Q: What does rMS-RPBEl give for SnRhTe (P21/c) (remark: doubtful: it includes the strain energy of another functional's geometry)?
A: The energy of formation is -0.54 eV/atom.

Q: What does r2SCAN meta-GGA give for YLaP2 (R-3m)?
A: The energy of formation is -1.84 eV/atom.

Q: What does SevenNet-0 (machine-learned potential) give for MgTi2C (R3m)?
A: The energy of formation is -0.53 eV/atom.

Task: estimate the DFT-LDA result for SnWZrS6 (P3m1) (remark: doubtful: it includes the strain energy of another functional's geometry).
Answer: energy of formation -0.90 eV/atom

Task: estimate the DFT (PBEsol) result for Zn2Hg2Se3S (Pm).
Answer: energy of formation -0.43 eV/atom

Q: What does r2SCAN meta-GGA give for V2Sc7Te2 (Imm2) (remark: doubtful: it includes the strain energy of another functional's geometry)?
A: The energy of formation is -0.40 eV/atom.

Q: What does WC give for Ta2WMo5 (I4/mmm) (remark: doubtful: it includes the strain energy of another functional's geometry)?
A: The energy of formation is -0.13 eV/atom.

Task: estimate the MS2 result for Sn4Ge10SiC (P1) (remark: doubtful: it includes the strain energy of another functional's geometry).
Answer: energy of formation 0.19 eV/atom

Task: estimate the DFT (PBEsol) result for Pb5Se5Te (C2/m).
Answer: energy of formation -0.33 eV/atom

Q: What does MACE-MPA-0 (machine-learned potential) give for Y2CrRu2 (Immm) (remark: doubtful: it relaxed to a cell whose proportions differ from the given one's by over 8%)?
A: The energy of formation is -0.18 eV/atom.

Q: What does DFT-LDA give for HgSiCl6 (R-3) (remark: doubtful: it includes the strain energy of another functional's geometry)?
A: The energy of formation is -1.14 eV/atom.

Task: estimate the AM05 result for CsAlSe2 (C2/c).
Answer: energy of formation -1.16 eV/atom

Q: What does r2SCAN+rVV10 give for Cu3Ge (P63/mmc) (remark: doubtful: it includes the strain energy of another functional's geometry)?
A: The energy of formation is 0.00 eV/atom.

Task: estimate the MACE-MPA-0 (machine-learned potential) result for Ho2CN2O2 (P-3m1).
Answer: energy of formation -2.34 eV/atom

Task: estimate the r2SCAN+rVV10 result for MoWSn2Te8 (P3m1).
Answer: energy of formation -0.01 eV/atom

Q: What does r2SCAN+rVV10 give for Ni7Co (Fm-3m)?
A: The energy of formation is 0.00 eV/atom.